Computed values

Within r2SCAN+rVV10, a substrate-free Hf₀.₅Zr₀.₅O₂ film with a thickness of 5 cation layers, cut parallel to the (111) plane of the polar Pca21 crystal (polar c axis, layer-by-layer Hf/Zr ordering, coverage of 3 H₂O on each face with 1 H⁺ relocated from the positive to the negative face, both per 45 Å²) (remark: not checked against measurements) is found to have a surface excess stress parallel to the cell edge of length 7.14 Å (positive values indicate tension) of 0.97 N/m, a surface stress component perpendicular to the 7.14 Å axis (positive in tension) of 1.06 N/m and a magnitude of the surface shear stress along the 7.14 Å cell edge of 0.14 N/m.